DFT results

Q: What does DFT-r2SCAN give for Rb2LaNpO6 [Fm-3m]?
A: The calculated band gap is 1.36 eV.

Q: What does DFT-HSE06 give for Cs2Ag2PbF6 [C2/m]?
A: The calculated band gap is 4.28 eV.

Task: estimate the GW (G₀W₀@r2SCAN) result for NbO2 [P21/c].
Answer: calculated band gap 0.90 eV
In the lab, NbO2 (I41/a) shows a band gap of 0.88 eV.

Q: What does DFT-r2SCAN give for SmAlGe [I41md] (remark: 4f levels left out)?
A: The calculated band gap is 0.00 eV.